Simulation summary

When single hydrogen atom at an oxygen vacancy site in amorphous In-Ga-Zn oxide, cation ratio In:Ga:Zn = 1:1:4 (site mean, E_F set to the CBM, μ values = ½E(O₂) and ½E(H₂)) is calculated with DFT-r2SCAN (remark: a learned potential made the glass; not checked against measurements; some of its traps are shallow in r2SCAN, and may ionise in a larger cell), the formation energy (charge -1) is 4.87 eV. When the vacancy-mediated Si self-diffusion jump in TiSi₂ (space group Cmcm, orthorhombic) (Si(4c) → Si(4c) jump between equivalent sites, d = 2.38 Å, fractional displacement (0, 0.12, 0.5), site with nearest neighbor Si at 2.38 Å) is calculated with r2SCAN + a wind-force scattering model (remark: this method missed its lab check; the scattering model may not suit this case; its sign is often wrong in transition metals), the electron-wind coefficient K, the wind's effective charge times the resistivity (negative if pushed along the electron flow) (current along the jump) is 42 μΩ cm, the electron-wind coefficient K, the wind's effective charge times the resistivity (negative if pushed along the electron flow) (current along b) is 27 μΩ cm and the electron-wind coefficient K, the wind's effective charge times the resistivity (negative if pushed along the electron flow) (current along c) is 54 μΩ cm. We ran DFT-r2SCAN on a nearest-neighbor B_Si–Cᵢ pair in 4H-SiC (space group P6₃mc, hexagonal) (4H polytype, charge +1, Cs symmetry, atom: the defect's C, with 1 B and 2 C as neighbours) and found that its single-atom (Einstein) wavenumber (stiffest axis, with all other atoms held) is 1076 cm-1, its single-atom (Einstein) wavenumber (middle axis, with all other atoms held) is 876 cm-1 and its single-atom (Einstein) wavenumber (softest axis, with all other atoms held) is 662 cm-1. We ran PBE0-D3(BJ)//ωB97X-D3(BJ) on gaseous AlCl2(NH2) (name: amidodichloroaluminium) (remark: not checked against measurements) and found that its adiabatic ionization energy is 9.79 eV, its adiabatic electron affinity is 0.71 eV and its anion vertical detachment energy is 2.06 eV. We ran r2SCAN+rVV10 on single Cr atom on unsupported 1H-phase WS₂ monolayer with a W vacancy and three of the S atoms bonded to it also missing, cut from the upper face (remark: this method missed its lab check) and found that its binding energy (at its deepest site, against the free atom, positive if bound) is 4.61 eV, its energy relative to the free atom (at the transition state for passing through) is -4.43 eV, its energy relative to bulk Cr (at its deepest site) is -0.87 eV, its energy relative to bulk Cr (at the transition state for passing through) is -0.69 eV, its energy relative to an adatom on the pristine sheet (at its deepest site) is -3.57 eV and its energy relative to an adatom on the pristine sheet (at the transition state for passing through) is -3.39 eV. When the aqueous cleavage of the Si-F bond of Si(SiH3)3-F (a cluster model of silicon after a halogen's etch) by HO2⁻ (keeping its O-O bond) (3 further explicit waters, etchant at 1 mol/L, associative path) is calculated with PBE0-D3(BJ)/SMD//B3LYP-D4 (remark: this method missed its lab check; the change with temperature is unreliable), the log10 of the Eyring rate per bond in s⁻¹ (80 °C, 1 mol/L of etchant) is 5.5. We ran r2SCAN+SOC on L12 Al3Lu (space group Pm-3m) (r2SCAN structure) and found that its ballistic conductance per area (across the (001) plane) is 0.572 ×10¹⁵ S/m², its ballistic conductance per area (across the (110) plane) is 0.566 ×10¹⁵ S/m² and its ballistic conductance per area (across the (111) plane) is 0.541 ×10¹⁵ S/m². When wurtzite-structure AlN with 16.7% of its cation sites occupied by Sc ((0001)-oriented film at +2% biaxial strain, single Al₄₀Sc₈N₄₈ special quasirandom structure) is calculated with DFT-PBEsol (remark: the same calculation in r2SCAN+rVV10 missed its lab check), the optical permittivity perpendicular to c is 5.03 and the optical permittivity along c is 5.32. We ran transition-state theory on rev-vdW-DF2//r2SCAN+rVV10 on the reaction O-H* + GaMe3 → O-GaMe2* + CH4 (first ligand exchange) on Si(100) (2×1) dimer surface, one OH and one H per dimer, OH on the same-side atom of successive dimers (1.18 nm² simulation cell) (remark: r2SCAN+rVV10 missed its lab check on barriers) and found that its log10 of the rate of crossing the barrier in s⁻¹ (from the gas at 1 Torr, per free site, 100 °C) is 0.1, its log10 of the rate of crossing the barrier in s⁻¹ (from the gas at 1 Torr, per free site, 200 °C) is 0.1, its log10 of the rate of crossing the barrier in s⁻¹ (from the gas at 1 Torr, per free site, 300 °C) is 0.1, its log10 of the rate of crossing the barrier in s⁻¹ (from the gas at 1 Torr, per free site, 400 °C) is 0.2, its log10 of the rate constant of crossing the barrier in s⁻¹ (from the adsorbed state, 100 °C) is 3.8 and its log10 of the rate constant of crossing the barrier in s⁻¹ (from the adsorbed state, 200 °C) is 5.7. We ran r2SCAN with HSE06 band edges on Moᵢ in α-Al₂O₃ (best-case growth conditions for incorporation, μ_Mo = 0 eV with the elemental standard state as zero) (remark: a lower state may be missing; not checked against measurements) and found that its formation energy with Fermi level at valence band top (charge +1) is 5.85 eV, its formation energy with Fermi level at valence band top (charge 0) is 11.93 eV, its formation energy with Fermi level at valence band top (charge -1) is 20.10 eV, its formation energy with Fermi level at valence band top (charge -2) is 28.38 eV, its formation energy with Fermi level at valence band top (charge -3) is 35.60 eV and its formation energy with Fermi level at valence band top (charge -4) is 43.45 eV. When the reaction O-H* + HfCl4 → O-HfCl3* + HCl at a full inhibitor layer of CF3COOH (bound by CF3COOH + OH* → C2O2F3* + H2O; 3.4 per nm²) on amorphous SiO2 with 4.1 OH per nm² (1.45 nm² cell, gas at 10 Pa) is calculated with transition-state theory on rev-vdW-DF2//r2SCAN+rVV10 (remark: not checked against measurements; one patch of a glass that a learned potential made; the slab has a lower form; with estimated vibrations), the log10 of the net rate per site in s⁻¹, ignoring competing reactions (150 °C) is -10.6, the log10 of the net rate per site in s⁻¹, ignoring competing reactions (250 °C) is -8.7 and the log10 of the net rate per site in s⁻¹, ignoring competing reactions (350 °C) is -7.5. When a free pair of neutral manganese and rubidium atoms (lowest electronic state found, classical scattering, repulsive part of the potential, vs. center-of-mass energy) is calculated with scalar-relativistic r2SCAN (remark: not checked against measurements), the momentum-transfer cross section (at 100 eV) is 3.91 Å², the momentum-transfer cross section (at 300 eV) is 2.41 Å², the momentum-transfer cross section (at 1000 eV) is 1.30 Å² and the momentum-transfer cross section (at 3000 eV) is 0.651 Å².